Computed values

crystal	symmetry	case	functional	remark	result
a-GaZnO (Ga:Zn = 2:1)	-	O atom (bonded to 3 Ga; to 4 Ga without the defect; 3.52 Å from the defect) at an O vacancy (charge +2; the missing O was bonded to 2 Ga and 1 Zn; nearest metals Zn at 1.7 Å, Ga at 2.2 Å, Ga at 2.6 Å, Ga at 3.1 Å and Zn at 3.1 Å)	r²SCAN	such values missed their lab check; a learned potential made the glass; includes a lasting rearrangement of the glass	¹⁷O quadrupolar coupling constant C_Q 6.00 MHz; asymmetry parameter of the nuclear quadrupole interaction 0.50
ZrHfO$_4$	Pc, monoclinic	Sc$_{\mathrm{Hf}}$-N$_{\mathrm{O}}$ complex, polar orthorhombic phase, alternating Hf/Zr (001) layers, charge state +1, S = 1/2, O site coordinated by 2 Hf and 1 Zr (average distance 2.11 Å), approximately C1 symmetry	DD-PBE0 on HSE06 geometries	-	summed spin population Σρ(Hf) 0.01 electrons; summed spin population Σρ(N) 0.77 electrons; summed spin population Σρ(O) 0.22 electrons; summed spin population Σρ(Sc) 0.00 electrons; summed spin population Σρ(Zr) 0.00 electrons
α-cristobalite SiO2(101) with 4.9 single silanols per nm²	-	band of the bend of OH bonded to Si (mixed with the motion of the slab's own bonds; Si-O stretch of OH bonded to Si; 2 modes per cell) at the reacting site before the step O-HfCl3* + H2O → O-HfCl2(OH)* + HCl (earlier: HfCl4 binds at O-H and loses Cl as HCl), 1.6 nm² cell	rev-vdW-DF2	such values missed their lab check in r2SCAN+rVV10; less sure, as it couples to atoms that were held	intensity-weighted band centre (harmonic) 848 1/cm
the gas-phase reaction Hf(CH3)2Cp2 + SiH(NH2)3 → HfH(CH3)2Cp + Si(NH2)3(cyclo[CHCHCHCHCH])	-	second reactant: a molecular model of a hydride on nitride; surface modeled: silicon nitride	PW6B95-D3(BJ)//ωB97X-D3(BJ)	not checked against measurements; the saddle lies below the separated products; another of the model's groups binds in the highest saddle, which may lie too low	enthalpy barrier at 298 K with respect to the free reactants on the singlet potential energy surface 131.0 kJ mol⁻¹
AlNb$_3$	Pm$\bar{3}$n, cubic	isolated [110] wire in vacuum, 0.92 nm in diameter,, 28 atoms per unit cell, composition Al$_7$Nb$_{21}$	RPBE on rescaled r2SCAN geometries	this method missed its lab check on elements' work functions	work function 3.39 eV
gas-phase abstraction pathway from Nb(CH$_3$O)$_5$ + Cl to Nb(CH$_3$O)$_4$(HCHO) + HCl	-	-	r2SCAN-D4//ωB97X-D3(BJ)	the same calculation in ωB97M-V missed its lab check on transition metals' reaction enthalpies	Δ$_r$H(298 K) -64.4 kJ mol⁻¹
amorphous In-Zn oxide (In:Zn = 1:3)	-	Zn atom (bonded to 4 O at 1.91 to 2.03 Å), defect-free, quenched sample 7	r2SCAN with semicore states	such values missed their lab check; a learned potential made the glass	C_Q(⁶⁷Zn) -15.4 MHz
(001)-oriented polar orthorhombic Hf$_{0.5}$Zr$_{0.5}$O$_2$ (space group Pca2_1) between short-circuited titanium-terminated TiN(111) electrodes	-	film 8 cation planes thick, ordered alloy, rock-salt TiN strained in-plane to the film, abrupt one-domain model, polarization measured against cubic fluorite, Pt-for-metal substitution in the electrode's first plane at the top interface, polarization toward the top interface	RPBE on r2SCAN+rVV10 geometries	not checked against measurements; an electrode reconstructed	internal electric field along the film normal (positive along the polarization) 9.0 MV/cm
CHCHCHCHC on the Si/Ti-terminated C54 TiSi$_2$(131) surface (a < b < c setting)	-	-	r2SCAN+rVV10//rev-vdW-DF2	the same calculation in rev-vdW-DF2 missed its lab check	E$_f$ (vs. CH$_4$(g), H$_2$(g)) 5.35 eV
sinoite (Si$_2$N$_2$O)	-	N$_{\mathrm{O}}$-B$_{\mathrm{Si}}$ complex, energetically preferred configuration in each charge state	DD-r2SCAN	the supercell may bias an open shell's anisotropy; not checked against measurements	biaxial strain coefficient of the formation energy ((001) plane, tensile strain positive) in charge state -1, Fermi energy at the valence-band maximum 31 meV/%; dE_f/dε (uniaxial stress ∥ [100], tensile ε > 0, q = -1, E$_F$ = E$_{VBM}$) -12 meV/%
amorphous In-Ga-Zn oxide (In:Ga:Zn = 1:3:6)	-	In atom (bonded to 5 O and 1 H; to 6 O without the defect; 1.94 Å from the defect) at an O vacancy holding one H (charge -1; as H on metal; the missing O was bonded to 3 In and 1 Zn; nearest metals In at 2.1 Å, Zn at 2.3 Å, In at 2.4 Å, In at 2.4 Å and In at 3.1 Å)	r²SCAN	not checked against measurements; a learned potential made the glass; it may ionize in a larger cell; metals trap two of the electrons, and in HSE06 such forms are almost never as stable as charge +1; without the cell's charged background, about 0.2 eV higher per unit of positive charge; with the core hole its sign may differ	initial-state chemical shift of the In 1s binding energy from its mean in the defect-free film -0.21 eV; initial-state In 1s core-level shift (CLS) from the same atom's binding energy in the pristine structure 0.06 eV
C interstitial near the amorphous Al$_2$O$_3$/amorphous InGaZn$_4$O$_7$ interface	-	interface 1, 1.8 Å into a-InGaZn$_4$O$_7$, charge +4: bonded to 3 O, charge 0: bonded to 1 O + 2 Zn	r²SCAN	one site in one model; one charge is only metastable; the glass itself may hold the carrier; not converged with the cell's size; its depth differs with its charge; the same calculation in HSE06 missed its lab check	thermodynamic transition level ε(+4/+3) relative to the valence band maximum of amorphous InGaZn$_4$O$_7$ 2.23 eV; thermodynamic transition level ε(+4/+2) relative to the valence band maximum of amorphous InGaZn$_4$O$_7$ 1.44 eV
Si	Fd$\bar{3}$m, cubic	Be_Si at the perfect screw dislocation, Burgers vector 1/2⟨110⟩, line along ⟨110⟩, core structure: glide set, reconstructed with a double period, one defect per 15.4 Å of line	r²SCAN	this method missed its lab check	binding energy to the dislocation (positive = attractive) for a mid-gap Fermi level, charge state -1 at the core and -2 in the bulk 0.47 eV; defect–dislocation binding energy for q = 0, positive for attraction 0.76 eV; defect–dislocation binding energy for q = -1, positive for attraction 0.57 eV; defect–dislocation binding energy for q = -2, positive for attraction 0.31 eV
gas-phase reaction Mg(OMe)2 + NH3 → Mg(NH2)(OMe) + MeOH	-	-	ωB97M-V//PBE0-D3(BJ)	not checked against measurements	ΔG$_{rxn}$ at 500 K and 1 bar 42 kJ mol⁻¹; ΔG$_{rxn}$ at 700 K and 1 bar 35 kJ mol⁻¹
3C-SiC	F-43m	Mn on Si's site, 3C polytype, charge 0, spin 3/2, about Cs symmetry, nucleus: Mn with 4 C at 1.97 to 1.99 Å, part of the defect and with the most spin	DD-PBE0 on HSE06 geometries	transition-metal guests' couplings missed their lab check; the orbital term is left out, and may be large	A$_{iso}$(⁵⁵Mn) -67.7 MHz; ⁵⁵Mn dipolar HFC constant (A∥ − A$_{iso}$)/2 27.0 MHz
a single N adatom on Hf(0001)	-	-	RPBE	not checked against measurements; the program warned about an electronic state; the slab's magnetism may be an artefact	adatom adsorption energy E$_{ads}$ (gas-phase atom as zero, negative if bound) -7.813 eV